First-principles data

Q: What does transition-state theory on HSE06-D3(BJ)//r²SCAN+rVV10 give for the reaction Ru(tmm)(CO)3 → Ru(tmm)(CO)2* + CO (Ru(tmm)(CO)3 = tricarbonyl(trimethylenemethane)ruthenium) at a full inhibitor layer of tris(dimethylamino)(methyl)silane (bound by SiMe(NMe2)3 + H* → SiC5H15N2* + C2H7N; 0.7 per nm²) on amorphous SiO$_{2}$ with a methylated surface, used as a model of SiOCH, having 2.8 Si-CH$_{3}$ and 1.4 OH per square nanometer (A = 1.45 nm², P = 10 Pa) (remark: not checked against measurements; one patch of a glass that a learned potential made; the slab may have a lower form; with estimated vibrations)?
A: The Arrhenius activation energy referenced to the adsorbed state at 250 °C is 1.92 eV, the lg(k/s⁻¹) for the reaction starting from the adsorbed state, 250 °C is -5.4, the log10 k$_{r}$ (reverse reaction, k$_{r}$ in s⁻¹) at 250 °C is 10.2, the E$_{A}$ (Arrhenius) for volatile product desorption at 250 °C is 0.24 eV, the common logarithm of k$_{des}$ in s⁻¹ for the volatile product at 250 °C is 11.6 and the decadic logarithm of the reaction probability per incident molecule at 250 °C is -18.0.